DFT results

| compound | space group | case | functional | result |
|---|---|---|---|---|
| iridium vanadium iodide IrVI₆ | P3̄1m, no. 162 | 193Ir Mössbauer resonance | r2SCAN+rVV10 | Ir isomer shift relative to Ir metal -1.74 mm/s |
| intermetallic AgAu₃ | I4/mmm, no. 139 | - | r2SCAN | modulus of rigidity 24.6 GPa; Young's modulus 69.7 GPa; Poisson coefficient 0.42; D_calc 16.6 g/cm3; bulk modulus B 140 GPa; universal anisotropy 0.91 |